## BaMg2Bi2 [Fddd]
r²SCAN+rVV10 results
E_f: -0.70 eV atom⁻¹

## S6Tl3Tm2Y [C2/m]
r²SCAN+rVV10 results
E_f: -1.74 eV atom⁻¹

## Pt3Ti2Zn [C2/m]
r2SCAN results
E_f: -0.91 eV atom⁻¹

## Cu2GdO2PrSe2 [P4mm]
r2SCAN results
E_f: -2.13 eV atom⁻¹

## Mg2IrGa6 [P-3m1]
r2SCAN results
E_f: -0.23 eV atom⁻¹

## NbNiRhIn [F-43m]
r2SCAN results
E_f: -0.30 eV atom⁻¹

## Br6LiOsTl [P-31c]
r²SCAN+rVV10 results
E_f: -0.68 eV atom⁻¹

## La2Se5 [Cmcm]
r²SCAN+rVV10 results
E_f: -1.68 eV atom⁻¹